1. sudburyite (PdSb), +4.5% biaxial strain in the (10-10) plane, other dimensions held: MACE-MPA-0 (machine-learned potential) E_strained − E_unstrained 48.80 meV/atom, mean in-plane stress (negative in compression) 7.351 GPa
2. monoclinic Bi₂AuCuS₄ [Pm], +1.5% biaxial strain in the (001) plane: MACE-MPA-0 (machine-learned potential) E_strained − E_unstrained 2.206 meV/atom, mean in-plane stress (negative in compression) 0.974 GPa
3. Zn3SSe2 [I-4m2], -1% uniaxial strain along [001]: Stillinger-Weber (force field) E_strained − E_unstrained 0.467 meV/atom, tension-positive uniaxial stress -0.685 GPa
4. Ga5As4Sb [Imm2], +1% biaxial strain in the (010) plane: CHGNet 0.3.0 (machine-learned potential) E_strained − E_unstrained 0.516 meV/atom, mean in-plane stress (negative in compression) 0.287 GPa